Ta3Ni2 in I4/mmm
functional: EAM (force field)
lowest optical phonon at the zone centre (negative if imaginary): 84.12 cm⁻¹

LuCuHgAs2 in P3m1
functional: PET-MAD-S 1.6 (machine-learned potential)
lowest optical phonon at the zone centre (negative if imaginary): 34.80 cm⁻¹

La4In5O13 in Pbam
functional: SevenNet-0 (machine-learned potential)
lowest optical phonon at the zone centre (negative if imaginary): 35.41 cm⁻¹

Ni6HfGe4 in P-6m2
functional: PET-OMat-S (machine-learned potential)
lowest optical phonon at the zone centre (negative if imaginary): 81.92 cm⁻¹

Cd3Zn2Te5 in Cm
functional: PET-OMAD-S (machine-learned potential)
lowest optical phonon at the zone centre (negative if imaginary): 34.85 cm⁻¹

gallium vanadate in I41/amd
functional: PET-MAD-S 1.6+D3(BJ) (machine-learned potential)
lowest optical phonon at the zone centre (negative if imaginary): 123.5 cm⁻¹

2H-CuGaO2 in P63/mmc
functional: GGA-PBEsol
lowest optical phonon at the zone centre (negative if imaginary): 54.32 cm⁻¹

Ti4FeCo3 in P4/mmm
functional: EAM (force field)
lowest optical phonon at the zone centre (negative if imaginary): 99.89 cm⁻¹

ThBi in R-3m, -2% uniaxial strain along [0001]
functional: GGA-PBEsol
lowest optical phonon at the zone centre (negative if imaginary): 55.11 cm⁻¹

SrPdPO6 in P312
functional: HSE
lowest optical phonon at the zone centre (negative if imaginary): 123.8 cm⁻¹

SrY2Cl8 in P4/mmm
functional: vdW-DF-C09
lowest optical phonon at the zone centre (negative if imaginary): -54.46 cm⁻¹

Hf2CBi in P63/mmc
functional: HSE
lowest optical phonon at the zone centre (negative if imaginary): 50.72 cm⁻¹

ScZr4In in Cmmm
functional: HSE
lowest optical phonon at the zone centre (negative if imaginary): 95.45 cm⁻¹

Ta3Ti3In2 in I4mm
functional: GGA-PBEsol
lowest optical phonon at the zone centre (negative if imaginary): 79.71 cm⁻¹

Cs2SrZn2S4 in C2/m
functional: PET-MAD-S 1.6 (machine-learned potential)
lowest optical phonon at the zone centre (negative if imaginary): 44.39 cm⁻¹

YAl12 in Fm-3m
functional: GGA-PBEsol
lowest optical phonon at the zone centre (negative if imaginary): -137.8 cm⁻¹

Sc2Pt2Ge3 in Cmcm
functional: PET-OMat-S (machine-learned potential)
lowest optical phonon at the zone centre (negative if imaginary): 19.31 cm⁻¹

VMnCoPt in Pmmm
functional: r²SCAN
remark: doubtful
lowest optical phonon at the zone centre (negative if imaginary): 145.2 cm⁻¹

CrVMoN3 in P3m1
functional: SevenNet-0 (machine-learned potential)
lowest optical phonon at the zone centre (negative if imaginary): 40.79 cm⁻¹

Sc2Rh4Pd2B in I4/mmm
functional: GGA-PBEsol
lowest optical phonon at the zone centre (negative if imaginary): 99.18 cm⁻¹

AuZn8 in I4/mmm
functional: PET-MAD-S 1.6 (machine-learned potential)
lowest optical phonon at the zone centre (negative if imaginary): 70.84 cm⁻¹

cubic antiperovskite Ba3SnO, under uniaxial strain of +3% in the [001] direction
functional: WC
lowest optical phonon at the zone centre (negative if imaginary): 39.96 cm⁻¹

PtPd3Ge4 in Pm
functional: SevenNet-l3i5 (machine-learned potential)
lowest optical phonon at the zone centre (negative if imaginary): 56.30 cm⁻¹

BaMg2LaCo in P4/mmm
functional: SevenNet-l3i5 (machine-learned potential)
lowest optical phonon at the zone centre (negative if imaginary): -52.04 cm⁻¹